We ran r2SCAN+rVV10 on caustic soda (space group #139) and found that its net magnetic moment is 0.00 μB per atom.